tetragonal NiGeSi2P4 (I-4) was studied in HSE06 hybrid DFT, where its magnetic moment per atom equals 0.0 μ_B/atom.